C12H8CdN8 (C2/c) was studied in r2SCAN+rVV10 shifted to the HSE06 gap, where its refractive index n in the crystallographic c direction at λ = 589 nm equals 1.61, its refractive index along the b axis at 589 nm equals 2.00 and its index of refraction for 589 nm light polarized perpendicular to the bc-plane equals 2.43. Within r2SCAN+rVV10 shifted to the HSE06 gap, Cs3PaSe8 (I-42m) is found to have a RI at 589 nm (polarization ⊥ c) of 2.45 and a refractive index n in the crystallographic c direction at λ = 589 nm of 2.75. K2TeBr4 (I4/mmm) was studied in r2SCAN+rVV10 shifted to the HSE06 gap, where its RI at 589 nm (polarization ⊥ c) equals 2.30 and its refractive index n in the crystallographic c direction at λ = 589 nm equals 1.71. SrMnPu2N4 (Cmcm) was studied in r2SCAN shifted to the HSE06 gap, where its refractive index at 589 nm for light polarized along a equals 3.54, its refractive index along the b axis at 589 nm equals 3.53 and its refractive index n in the crystallographic c direction at λ = 589 nm equals 3.53. Within r2SCAN shifted to the HSE06 gap, Rb2AuNpO6 (I4/mmm) is found to have a RI at 589 nm (polarization ⊥ c) of 2.74 and a refractive index n in the crystallographic c direction at λ = 589 nm of 2.00. Within r2SCAN shifted to the HSE06 gap, LaNbPt2Sn2 (Pmn21) is found to have a refractive index at 589 nm for light polarized along a of 5.24, a refractive index along the b axis at 589 nm of 5.62 and a refractive index n in the crystallographic c direction at λ = 589 nm of 5.39. Within r2SCAN+rVV10 shifted to the HSE06 gap, K2NiTe2 (Immm) is found to have a refractive index at 589 nm for light polarized along a of 3.24, a refractive index along the b axis at 589 nm of 2.67 and a refractive index n in the crystallographic c direction at λ = 589 nm of 2.12. Cs2HfBr4F2 (I4/mmm) was studied in r2SCAN+rVV10 shifted to the HSE06 gap, where its RI at 589 nm (polarization ⊥ c) equals 1.80 and its refractive index n in the crystallographic c direction at λ = 589 nm equals 1.68. CeCl3F (C2/m) was studied in r2SCAN+rVV10 shifted to the HSE06 gap, where its refractive index at 589 nm in a direction 7° from the a axis equals 2.47, its refractive index at 589 nm nearly normal to the ab plane equals 2.55 and its refractive index along the b axis at 589 nm equals 2.87. Within r2SCAN shifted to the HSE06 gap, Y2Mo4O15 (P21/c) is found to have a n at 589 nm along the indicatrix axis 45° from the crystallographic c axis of 1.98, a refractive index along the b axis at 589 nm of 2.04 and a refractive index at 589 nm in a direction 30° from the a axis of 2.04. Rb2Ni3S4 (P63/mmc) was studied in r2SCAN shifted to the HSE06 gap, where its RI at 589 nm (polarization ⊥ c) equals 2.60 and its refractive index n in the crystallographic c direction at λ = 589 nm equals 2.45. Within r2SCAN shifted to the HSE06 gap, CaYO2(O2) (Cm) is found to have a refractive index along the b axis at 589 nm of 1.87, a n at 589 nm along the indicatrix axis 19° from the crystallographic c axis of 1.87 and a refractive index at 589 nm in a direction 13° from the a axis of 2.12. Within r2SCAN+U shifted to the HSE06 gap, Mg30NiTiO32 (P4/mmm) is found to have a RI at 589 nm (polarization ⊥ c) of 1.72 and a refractive index n in the crystallographic c direction at λ = 589 nm of 1.79. Within r2SCAN shifted to the HSE06 gap+SOC, BiSbSe3 (Pnma) is found to have a refractive index at 589 nm for light polarized along a of 4.88, a refractive index along the b axis at 589 nm of 4.98 and a refractive index n in the crystallographic c direction at λ = 589 nm of 4.44. Within r2SCAN+rVV10 shifted to the HSE06 gap, SiH2ClF (Cmc21) is found to have a refractive index at 589 nm for light polarized along a of 1.54, a refractive index along the b axis at 589 nm of 1.64 and a refractive index n in the crystallographic c direction at λ = 589 nm of 1.52. CaPtH2F8 (C2/m) was studied in r2SCAN+rVV10 shifted to the HSE06 gap, where its refractive index along the b axis at 589 nm equals 1.51, its refractive index at 589 nm in a direction 6° from the a axis equals 1.54 and its refractive index at 589 nm nearly normal to the ab plane equals 1.61. Within r2SCAN+rVV10 shifted to the HSE06 gap, Tl3BiSb2Te6 (C2/m) is found to have a n at 589 nm along the indicatrix axis 29° from the crystallographic c axis of 6.57, a refractive index at 589 nm in a direction 47° from the a axis of 6.81 and a refractive index along the b axis at 589 nm of 6.78. Within r2SCAN+U shifted to the HSE06 gap, hexagonal CsNiF3 (P63/mmc) is found to have a RI at 589 nm (polarization ⊥ c) of 1.53 and a refractive index n in the crystallographic c direction at λ = 589 nm of 1.55. When it is measured, the refractive index is 1.5102 (at 589 nm, greatest principal value) and the refractive index is 1.4784 (at 589 nm, middle principal value). Within r2SCAN+rVV10 shifted to the HSE06 gap, RbTlTcBr6 (C2/c) is found to have a n at 589 nm along the indicatrix axis 3° from the crystallographic c axis of 2.18, a refractive index at 589 nm nearly normal to the bc plane of 2.36 and a refractive index along the b axis at 589 nm of 2.41. Within r2SCAN+rVV10 shifted to the HSE06 gap, C2H7ClN4O4S (P-1) is found to have a n at 589 nm along the indicatrix axis 50° from the crystallographic c axis of 1.56, a n (λ = 589 nm, E at 38° to b) of 1.79 and a n at 589 nm along the indicatrix axis 41° from the crystallographic c axis of 1.87. Within r2SCAN shifted to the HSE06 gap+SOC, Sr2CdBiAs (Cmc21) is found to have a refractive index at 589 nm for light polarized along a of 3.99, a refractive index along the b axis at 589 nm of 4.18 and a refractive index n in the crystallographic c direction at λ = 589 nm of 3.90. Rb2SiS4 (C2/m) was studied in r2SCAN+rVV10 shifted to the HSE06 gap, where its refractive index along the b axis at 589 nm equals 1.92, its n at 589 nm along the indicatrix axis 11° from the crystallographic c axis equals 1.96 and its refractive index at 589 nm in a direction 21° from the a axis equals 2.23. C13H16FNO (P21) was studied in r2SCAN+rVV10 shifted to the HSE06 gap, where its n at 589 nm along the indicatrix axis 31° from the crystallographic c axis equals 1.63, its refractive index along the b axis at 589 nm equals 1.75 and its refractive index at 589 nm in a direction 32° from the a axis equals 1.79. Tl2Mg(SO4)2·6H2O (P21/c) was studied in r2SCAN shifted to the HSE06 gap, where its n at 589 nm along the indicatrix axis 51° from the crystallographic c axis equals 1.63, its refractive index along the b axis at 589 nm equals 1.64 and its refractive index at 589 nm in a direction 35° from the a axis equals 1.65. In experiments on it, the refractive index is 1.566 (at 589 nm, least principal value). Within r2SCAN+rVV10 shifted to the HSE06 gap, RbCrP2Se3S4 (C2) is found to have a refractive index n in the crystallographic c direction at λ = 589 nm of 2.40, a refractive index along the b axis at 589 nm of 2.57 and an index of refraction for 589 nm light polarized perpendicular to the bc-plane of 2.72. Rb2KNi2F7 (I4/mmm) was studied in r2SCAN+U shifted to the HSE06 gap, where its RI at 589 nm (polarization ⊥ c) equals 1.52 and its refractive index n in the crystallographic c direction at λ = 589 nm equals 1.51. BaCr2H6 (Cmmm) was studied in r2SCAN shifted to the HSE06 gap, where its refractive index at 589 nm for light polarized along a equals 3.37, its refractive index along the b axis at 589 nm equals 2.73 and its refractive index n in the crystallographic c direction at λ = 589 nm equals 2.32. Within r2SCAN shifted to the HSE06 gap, CsPbVO4 (P21/m) is found to have a n at 589 nm along the indicatrix axis 33° from the crystallographic c axis of 1.91, a refractive index along the b axis at 589 nm of 1.93 and a refractive index at 589 nm in a direction 16° from the a axis of 1.99. LaCm3O4Cl4 (Amm2) was studied in r2SCAN shifted to the HSE06 gap, where its refractive index at 589 nm for light polarized along a equals 2.05, its refractive index along the b axis at 589 nm equals 2.05 and its refractive index n in the crystallographic c direction at λ = 589 nm equals 2.02. Within r2SCAN shifted to the HSE06 gap, cesium zinc borate fluoride (CsZn2(BO3)F2) (R32) is found to have a RI at 589 nm (polarization ⊥ c) of 1.53 and a refractive index n in the crystallographic c direction at λ = 589 nm of 1.49. Within r2SCAN+rVV10 shifted to the HSE06 gap, C20H16N4O16Yb2 (P-1) is found to have a n (λ = 589 nm, E at 28° to b) of 1.53, a refractive index at 589 nm in a direction 25° from the a axis of 1.75 and a n at 589 nm along the indicatrix axis 32° from the crystallographic c axis of 1.88. Cu(IO3)(OH) (Pnma) was studied in r2SCAN+rVV10 shifted to the HSE06 gap, where its refractive index at 589 nm for light polarized along a equals 2.14, its refractive index along the b axis at 589 nm equals 2.12 and its refractive index n in the crystallographic c direction at λ = 589 nm equals 1.85. Measurements on it find a refractive index of 2.07 (salesite, at 589 nm, single value).